DFT results

## Sr3PdCu [P21/m]
hybrid DFT (HSE06) results
remark: doubtful: it includes the strain energy of another functional's geometry
E_form: -0.31 eV atom⁻¹

## Y2GaTe [#63], (001) surface, 8.2 Å film
HISS results
remark: doubtful: it includes the strain energy of another functional's geometry
surface energy σ: 1.13 J/m2

## FePtCu2 [#99], point defect V_Pt^0, 32-atom cell
rMS-RPBEl results
density of electronic states g(E) within roughly 0.4 eV on either side of the Fermi level: 0.607 states/eV per atom
spin polarization P close to the Fermi level: -37.97 %
net spin magnetic moment per cell: 25.35 μB
largest atomic spin magnetic moment: 2.956 μB

## CaAg2Zn2 [#139], (100) surface, 8.3 Å film
DFT-LDA results
calculated energy band gap: 0.00 eV

## HfS2Br2, two-dimensional structure
hybrid DFT (HSE06) results
calculated maximum gap around the Fermi energy: 2.750 eV
calculated gap between the highest occupied and lowest unoccupied levels: 2.750 eV

## geikielite (magnesium metatitanate) [#148], (10-11) surface, 4.2 Å film
DFT (r2SCAN) results
conduction band minimum below the vacuum level: 1.77 eV

## MgCuP [#129], (001) surface, 6.1 Å film
DFT (PBEsol) results
valence band maximum below the vacuum level: 3.06 eV

## Ba2IrBiN [#123], point defect Sb_Ir, 1 in 6
r²SCAN+SOC results
density of electronic states g(E) within roughly 0.4 eV on either side of the Fermi level: 0.407 states/eV per atom

## Cd3S2Te [#43], (010) surface, 19.2 Å film
hybrid DFT (HSE06) results
surface energy σ: 0.28 J/m2

## K2NaLi3Ni2O4 [#21]
HISS results
magnetic moment: 0.17 μB per atom

## In2GaPSb2 [P3m1], neutral P-on-In antisite (next to 3 P and 1 Sb), 24-atom cell
DFT (r2SCAN) results
avg. 1NN radial relaxation around the defect (+ outward, − inward): -0.128 angstrom
maximum host-atom displacement: 0.218 angstrom

## AgTlO2 [#166], (11-20) surface, 3.4 Å film
r²SCAN+D4 results
calculated energy band gap: 0.95 eV

## Mg2Rh5B2Ge [P4/mbm], Al substituting for Ge, 1 in 4
SG4 results
density of electronic states g(E) within roughly 0.4 eV on either side of the Fermi level: 0.239 states/eV per atom

## Sc4FeTe [C2/c], (001) surface, 10.1 Å film
HISS results
WF: 3.28 eV

## HfMo3Se2Te6 [#156], point defect Bi_Te (site 5 of 6), 1 in 24
rev-vdW-DF2 results
remark: doubtful: it includes the strain energy of another functional's geometry
ΔE_sub: 1.46 eV

## Sr3YPt8 [Cm], neutral Pt vacancy (site 4 of 4), 36-atom cell, from the pure elements
OFR2 results
remark: doubtful: it includes the strain energy of another functional's geometry
formation energy: 2.17 eV